TaMoAs2 (Imm2)
functional: SCAN+rVV10
volume: 16.4 Å³ per atom

TaTiRu4Rh2 (P4/mmm)
functional: LAK
remark: doubtful: it includes the strain energy of another functional's geometry
ΔEf: -0.32 eV atom⁻¹

K2CdSnO4 (I-4)
functional: r2SCAN+D3(BJ)-ATM
ΔEf: -1.64 eV atom⁻¹

Cu2GaAlS3Se (P1)
functional: r2SCAN
wavenumber of the lowest-lying optical phonon at the Brillouin zone centre (negative if imaginary): 75.35 cm⁻¹

Al2AsSb (Pmn21)
functional: r2SCAN
electron effective mass: 0.24 m0

Ca2PbSnO6 (P21/c)
functional: r2SCAN+rVV10
remark: doubtful
directionally averaged hole effective mass (harmonic mean): 2.053 m0

Ni3Sn (P63/mmc), -0.8% biaxial strain in the (10-10) plane
functional: HSE06
wavenumber of the lowest-lying optical phonon at the Brillouin zone centre (negative if imaginary): 100.8 cm⁻¹

Hf2Ti3NbN6 (P-6m2)
functional: r2SCAN
ΔEf: -1.72 eV atom⁻¹

NaPbIrH6 (P3m1)
functional: PBEsol
electron effective mass: 0.64 m0

SrMg3Pd2 (P6/mmm)
functional: PBEsol
ΔEf: -0.48 eV atom⁻¹

SrMgSSe (R3m)
functional: r2SCAN
ρ_calc: 3.886 g/cc
mean nearest-neighbour (NN) spacing: 2.804 angstrom
cell parameter a: 4.067 angstrom
lattice parameter c: 19.96 angstrom
mean Mg-site bond distance (CN = 6): 2.757 angstrom

CaPtSn (P4/nmm)
functional: LDA
near-Fermi-level density of states (DOS, window half-width ≈ 0.2 eV): 0.571 states/eV per atom

Pb2Sn2HgTe5 (Cm)
functional: r2SCAN
electron effective mass: 0.11 m0

chalcopyrite copper gallium disulfide
functional: HSE06
wavenumber of the lowest-lying optical phonon at the Brillouin zone centre (negative if imaginary): 80.27 cm⁻¹

SrH2PbO2BrCl (Cm)
functional: evGW0@r2SCAN
theoretical energy gap: 5.34 eV

HfTi2VN4 (P3m1)
functional: PBEsol
ΔEf: -1.60 eV atom⁻¹

Cu2GaBTe4 (I-4), uniaxial [100] strain of -0.5%
functional: PBEsol
elastic strain energy: 0.113 meV/atom
uniaxial stress (tension positive): -0.303 GPa

PdAl2 (Fm-3m), (001) plane strained biaxially by +2.4%
functional: optB88-vdW
theoretical energy gap: 0.00 eV

cesium hexabromoniobate(V) (R-3m)
functional: PET-MAD-S 1.6 (machine-learned potential)
elastic tensor component C11: 20.19 GPa
elastic tensor component C12: 7.89 GPa
elastic tensor component C13: 2.76 GPa
elastic tensor component C33: 23.13 GPa
elastic tensor component C44: -2.16 GPa

BaSiN2 (I-42d)
functional: G0W0+BSE
real part of the complex refractive index at 589 nm with excitonic effects: 2.498

Pb2TiNbO6 (P4/mmm), (001) plane strained biaxially by +2%
functional: r2SCAN+rVV10+SOC
volume: 13.0 Å³ per atom

LiHgBiF6 (P3)
functional: r2SCAN
wavenumber of the lowest-lying optical phonon at the Brillouin zone centre (negative if imaginary): 50.42 cm⁻¹
ε∞ (isotropic average): 3.193
directionally averaged long-wavelength refractive index: 1.787
birefringence (ne − no): 0.041

Rb2MgSiS4 (I-42m)
functional: HSE06
volume: 25.9 Å³ per atom

Zr3ON (R-3)
functional: SOGGA
ΔEf: -1.95 eV atom⁻¹

Ta6CN5 (R32)
functional: HSE06
theoretical energy gap: 0.00 eV

Lu2IClBr4 (P1)
functional: r2SCAN+D3(BJ)
remark: doubtful
directionally averaged hole effective mass (harmonic mean): 1.805 m0

TiPtCuIn (F-43m)
functional: r2SCAN
ρ_calc: 11.06 g/cc
mean nearest-neighbour (NN) spacing: 2.738 angstrom
cell parameter a: 6.324 angstrom
mean Pt-site bond distance (CN = 8): 2.738 angstrom

TiWC (I41md)
functional: LDA
remark: doubtful: it includes the strain energy of another functional's geometry
ΔEf: -0.47 eV atom⁻¹

Ba2Sb (I4/mmm)
functional: LDA
remark: doubtful
near-Fermi-level density of states (DOS, window half-width ≈ 0.4 eV): 0.664 states/eV per atom

Cd3Zn2S4Se (R3m)
functional: AM05
electron effective mass: 0.12 m0

Sc8Zr2ZnIn (I4/mmm)
functional: r2SCAN+SOC
theoretical energy gap: 0.00 eV

CoPdGe2Si2 (R-3m)
functional: r2SCAN
ρλ product along [001]: 31.20 10⁻¹⁶ Ω m²